DFT results

Crystal	System	Theory	Remark	Free carriers per dopant in the host bands
2H-MoS2 (P63/mmc) with Cl on 2.08% of the S sites (7.7×10²⁰ cm⁻³)	bulk layered crystal, periodic array of neutral dopants, at the undoped r2SCAN+rVV10 lattice, site symmetry m, no spin-orbit coupling	r²SCAN on r²SCAN+rVV10 geometries	not checked against measurements; another form is close in energy, and other methods may prefer it; one dopant per cell can't show mixed charge states	0.00
SnO2 (P42/mnm) with S on 1.04% of the O sites (5.7×10²⁰ cm⁻³)	periodic array of neutral dopants, at the undoped r2SCAN lattice, site symmetry m, no spin-orbit coupling	r²SCAN	not checked against measurements; another form is close in energy, and other methods may prefer it	0.00
AlAs:Ge (F-43m, N_Ge = 3.4×10²⁰ cm⁻³, 1.56% of Al sites)	periodic dopants in charge state q = 0, undoped lattice parameters from r2SCAN, w/o SOC	LAK on r²SCAN geometries	not checked against measurements; one dopant per cell can't show mixed charge states	0.00
2H-phase MoTe2 (P63/mmc) with 6.25% substitution of Se for Te (dopant density 1.6×10²¹ cm⁻³)	layered crystal in bulk form, neutral dopant superlattice, r2SCAN+rVV10 cell parameters of the undoped host, SOC excluded	TASK on r²SCAN+rVV10 geometries	not checked against measurements	0.00
2H-MoTe2 (P63/mmc) with Zr on 4.17% of the Mo sites (5.4×10²⁰ cm⁻³)	bulk layered crystal, periodic array of neutral dopants, at the undoped r2SCAN+rVV10 lattice, site symmetry mm2, no spin-orbit coupling	TASK on r²SCAN+rVV10 geometries	not checked against measurements; another form is close in energy, and other methods may prefer it; one dopant per cell can't show mixed charge states	0.00
heavily Ti-doped 4H-SiC (P6_3mc) with 6.25% substitution on the C sublattice (3.0×10²¹ cm⁻³)	ordered neutral k-site dopants, 4 Si neighbors, undoped-host lattice (r2SCAN), site sym. m, w/o SOC	LAK on r²SCAN geometries	not checked against measurements; the structure may be peculiar to so small a cell	0.00
InSb:Sc (F-43m, N_Sc = 4.5×10²⁰ cm⁻³, 3.12% of In sites)	neutral dopants in a periodic supercell, lattice constants fixed at the undoped r2SCAN+rVV10 values, without SOC	LAK on r²SCAN geometries	not checked against measurements	0.00